We ran r2SCAN on La3FeAlS7 [P63] and found that its avg. Bader vol. (La) is 20.8 Å³, its avg. Bader vol. (Fe) is 10.8 Å³, its avg. Bader vol. (Al) is 4.9 Å³ and its avg. Bader vol. (S) is 28.0 Å³.